Calculated properties

intermetallic Ru3CoNi2Al6 (space group I4/mmm), neutral Al antisite on the Ru site (site 2 of 2), supercell size: 24 atoms, reference: pure elements by optB88-vdW (remark: doubtful: it includes the strain energy of another functional's geometry) → formation energy 2.2 eV
Hf2ZrNbS8 (hafnium zirconium niobium sulfide) (space group Pm), neutral vacancy on the S sublattice (site 1 of 8), supercell size: 24 atoms, reference: pure elements by PET-OMAD-S (machine-learned potential) (remark: doubtful: it includes the strain energy of another functional's geometry) → formation energy 2.8 eV
orthorhombic MnNiGe (space group Pnma), neutral Ge-on-Mn antisite, 24-atom cell, from the pure elements by MACE-MPA-0 (machine-learned potential) → formation energy 1.6 eV
TiMn2S6 (titanium manganese sulfide), neutral vacancy on the Mn sublattice in a sheet, supercell size: 27 atoms, reference: pure elements by LDA (remark: doubtful: it includes the strain energy of another functional's geometry) → formation energy 3.7 eV
barium zinc oxysulfide (space group Pca2_1), neutral vacancy on the Ba sublattice, supercell size: 32 atoms, reference: pure elements by PBEsol → formation energy 7.1 eV
InGa3Se4 (indium gallium selenide), neutral vacancy on the Ga sublattice (site 1 of 3) in a sheet, supercell size: 32 atoms, reference: pure elements by SevenNet-0+D3(BJ) (machine-learned potential) → formation energy 1.1 eV
WNb2Si3C6 (space group P3m1), neutral vacancy on the Si sublattice (site 1 of 3), supercell size: 48 atoms, reference: pure elements by MACE-MPA-0 (machine-learned potential) → formation energy 5.4 eV
Ba4GeBr4 (space group C2/m), neutral vacancy on the Ba sublattice (next to 4 Br and 2 Ge), supercell size: 27 atoms, reference: pure elements by PET-OMat-S (machine-learned potential) → formation energy 2.5 eV